Calculated properties

Calculations on I substituting for Te in WSeTe (P63mc) (1 in 8) with PBE+D3(BJ) (remark: doubtful) yield an average bond length at the dopant site (3 nearest neighbors) of 2.765 Å. Calculations on monoclinic HfO2 (P21/c) with HSE06@PBE yield a theoretical E_gap of 5.93 eV. In the lab, it shows a band gap of 5.7 eV (monoclinic). With LDA, we obtain for a neutral Se vacancy in TiZrS2Se2 (P-3m1) (24-atom cell, from the pure elements) (remark: doubtful: it includes the strain energy of another functional's geometry) a formation energy E_f of 3.30 eV. Calculations on the (112̄0) surface plane of potassium metaantimonate (KSbO₃) (R3̄) (8.2 Å slab) with GGA-PBE yield a surface energy σ of 0.57 J/m^2. Calculations on B at the Be position (site 3 of 3) in Be₃Te₂S (Cc) (1/18 substitution) with r²SCAN yield a ΔE_sub of 3.62 eV. With LDA, we obtain for the (110) surface of L10 NiZn (P4/mmm) (9.6 Å film) (remark: doubtful) a D(E) averaged from about 0.2 eV below to about 0.2 eV above EF of 0.356 states/eV per atom. Calculations on WVS4 (P-6m2) with GGA-PBE yield a D(E) averaged from about 0.4 eV below to about 0.4 eV above EF of 0.260 states/eV per atom, a spin polarization near the Fermi level of -23.61 % and a maximum local spin moment of 0.970 μB. With GGA-PBE, we obtain for the (010) surface plane of monoclinic strontium zinc tungstate (5.7 Å slab) an ionization energy of 5.21 eV.